r2SCAN ΔSCF on r2SCAN+rVV10 geometries predicts that a surface Mo atom (bonded to O and 10 Mo, and to O of the adsorbate; 1.1 Å below the adsorbate-free surface's top heavy atom; one of 4 alike) beside reacted H2O2 (split into 2 × OH (on Mo)) on Mo(110) with half a monolayer of O adsorbed at three-fold hollows in a (2×1) pattern (surface coverage 0.89 nm⁻²) (remark: other products may be lower) has a binding energy of the Mo 3d5/2 photoemission line (zero at the Fermi level, calibrated using one measured line) of 228.13 eV, a XPS chemical shift of Mo 3d5/2 from the substrate component of 0.23 eV, an initial-state part of BE(Mo 3d5/2) − BE(substrate Mo 3d5/2) of 0.36 eV and a final-state contribution to the Mo 3d5/2 core-level shift relative to the substrate peak of -0.13 eV.